DFT (r2SCAN) gives monoclinic RuRh₃Pt₄ (C2/m, No. 12) (remark: metallic, and in good metals electrons carry most of the heat) a K/G of 2.37, a P-wave velocity VP of 5.10 km s⁻¹, a transverse acoustic velocity of 2.65 km s⁻¹, an average sound velocity of 2.97 km s⁻¹, a Debye temperature of 363 K and a κL,min of 0.97 W/mK. DFT (r2SCAN) predicts that tetragonal EuPtAl₂Ge (I4mm, No. 107) has a net magnetization of 0.00 μ_B/atom.